Calculated properties

## diamond (C), (110) slab, 7.5 Å film, hydrogen-capped
PBEsol results
surface formation energy with respect to the bulk and H2 molecules: -0.818 J/m2

## tetragonal InMg (P4/mmm, tetragonal)
WC results
electronic density of states near the Fermi level (within about 0.2 eV): 0.394 states/eV per atom
average Fermi velocity: 12.91 10⁵ m/s

## 1T-SnS2, two-dimensional (2D) nanosheet, 3 layers
PBE+D3(BJ) results
mh* (harmonic average over directions): 1.783 m_0

## orthorhombic Sr2RbKCl6 (Cmmm, orthorhombic)
PET-MAD-S 1.6 (machine-learned potential) results
atomic volume: 33.7 Å^3/atom

## rhombohedral AlInCdO4 (R3m, rhombohedral)
PBEsol results
elastic-constant Debye temperature TD: 368.4 K

## monoclinic ordered W0.5Mo0.5S2 (C2/m, monoclinic), two-dimensional (2D) nanosheet, 1 layer
PET-OMat-S (machine-learned potential) results
remark: doubtful: it includes the strain energy of another functional's geometry
E_form: -0.86 eV/atom

## monoclinic CoGe (C2/m), (100) surface, 11.4 Å film
LDA results
electronic density of states near the Fermi level (within about 0.2 eV): 0.724 states/eV per atom

## AlSb, neutral Al-on-Sb antisite in a sheet, 36-atom cell
PBEsol results
workfunction: 4.09 eV